Computed values

DFT-LDA predicts that the (100) facet of AgAlLi2N2 in No. 31 (film 8.0 angstroms in thickness) (remark: doubtful: the cells may differ in a second way, such as a distortion that only some of them made, so their differences needn't come from the stated change) has an ionisation energy of 3.65 eV.

r2SCAN meta-GGA predicts that the (010) facet of Ag2BaS4Sn in No. 23 (film 10.7 angstroms in thickness) has an ionisation energy of 5.60 eV.

DFT-LDA predicts that the (111) facet of antifluorite lithium selenide (film 17.2 angstroms in thickness) has an ionisation energy of 4.68 eV.

DFT (PBEsol) gives the (010) facet of As4GaIn4P in No. 44 (film 6.3 angstroms in thickness) an ionisation energy of 4.85 eV.

DFT (PBE) gives the (110) facet of zincblende Si0.5Ge0.5 in No. 216 (H-capped slab of thickness 4.0 Å) an ionisation energy of 5.02 eV.

r2SCAN meta-GGA gives the (11-20) surface of TlYS2 in R-3m (5.9 Å film) an ionisation energy of 4.40 eV.

As measured, SiO2 (amorphous) has an ionisation energy of 9.4 eV. DFT (PBEsol) predicts that the (100) surface of SiO2 in Pna21 (10.2 Å film) has an ionisation energy of 6.91 eV.

DFT-LDA predicts that the (010) surface of SiGe2N4 in P21/m (6.0 Å film) has an ionisation energy of 6.49 eV.

HSE06 hybrid DFT gives the (110) facet of S4SnTi in No. 74 (film 10.0 angstroms in thickness) an ionisation energy of 6.76 eV.

DFT-LDA predicts that a sheet of SnPtS4 in P2/m (1 layer) has an ionisation energy of 6.24 eV.

HSE06 hybrid DFT gives a sheet of Bi2ScSbSe2Te4 (remark: doubtful) an ionisation energy of 5.78 eV.

optB88-vdW predicts that a two-dimensional crystal of antimony oxysulfide (Sb2OS2) in No. 12 (thickness of 2 layers) has an ionisation energy of 5.43 eV.